According to DFT-r2SCAN, the (112) surface of LiVN2 (I-42d) has a surface energy of 1.79 J/m².

At the DFT-r2SCAN level, a (10$\bar{1}$4)-oriented surface of MoSc$_2$C$_2$N (P6$_3$/mmc) shows a surface energy of 1.96 J/m².

According to r²SCAN+D4, a (01$\bar{1}$)-oriented surface of BF$_{13}$SOC$_2$ (P1) has a surface energy of 0.06 J/m².

At the r²SCAN+rVV10 level, the (0001) surface of Sr4Ga8Ge15 (R3) (remark: may be polar) shows a surface energy of 0.98 J/m².

According to DFT-r2SCAN, a (001)-oriented surface of calcium ferrate(IV) (Pnma) has a surface energy of 1.21 J/m².

At the DFT-r2SCAN level, a (001)-oriented surface of Ni$_2$Fe (I4/mmm) shows a surface energy of 2.39 J/m².

At the DFT-r2SCAN level, a (112)-oriented surface of Sn$_2$Ti$_2$Cd$_3$CaO$_{12}$ (P1) shows a surface energy of 1.24 J/m².

According to DFT-r2SCAN, a (221)-oriented surface of AlIrNb$_6$ (Pm$\bar{3}$) has a surface energy of 2.61 J/m².

According to r²SCAN+rVV10, a (101)-oriented surface of AlAgGeSe$_4$ (I$\bar{4}$) has a surface energy of 0.59 J/m².

According to DFT-PBEsol, a (001)-oriented surface of Sc$_3$As$_2$S (Immm) has a surface energy of 0.73 J/m².

According to r²SCAN+rVV10, a (11$\bar{2}$0)-oriented surface of tin selenide (R3m) (remark: perhaps lowered by a distortion) has a surface energy of 0.39 J/m².

According to r²SCAN+rVV10, a (101)-oriented surface of Sn$_2$KBr$_5$ (I4/mcm) has a surface energy of 0.22 J/m².

According to DFT-r2SCAN, a (110)-oriented surface of Re$_2$Zn$_2$O$_9$ (C2/m) has a surface energy of 0.17 J/m².

According to r²SCAN+rVV10, the (01-14) surface of TlIn2I3 (P-3m1) has a surface energy of 0.24 J/m².

According to DFT-r2SCAN, a (2$\bar{1}$$\bar{1}$6)-oriented surface of silver niobate (R$\bar{3}$) has a surface energy of 0.65 J/m².

According to DFT-r2SCAN, a (0001)-oriented surface of iron mononitride (P6$_3$mc) (remark: may be polar) has a surface energy of 1.70 J/m².

According to r²SCAN+U, the (110) surface of MgNiMnF6 (P42nm) has a surface energy of 0.68 J/m².

At the DFT-r2SCAN level, a (10$\bar{1}$2)-oriented surface of MoWV (P3m1) shows a surface energy of 3.44 J/m².

According to r²SCAN+rVV10, a (10$\bar{1}$)-oriented surface of PSe (P2$_1$/c) has a surface energy of 0.14 J/m².

At the r²SCAN+rVV10 level, a (11$\bar{2}$1)-oriented surface of ordered MgTe$_{0.75}$S$_{0.25}$ (P3m1) shows a surface energy of 0.52 J/m².

At the r²SCAN+U level, a (010)-oriented surface of chromium niobate (P2/c) shows a surface energy of 1.45 J/m².

At the r²SCAN+rVV10 level, a (116)-oriented surface of Ga$_2$Ge$_3$Se (I$\bar{4}$m2) shows a surface energy of 0.91 J/m².

According to DFT-r2SCAN, a (110)-oriented surface of lutetium pyrogermanate (C2/m) has a surface energy of 1.06 J/m².

According to DFT-r2SCAN, a (21$\bar{3}$0)-oriented surface of W$_2$Hf$_3$Si$_3$B (P6$_3$/mcm) has a surface energy of 2.18 J/m².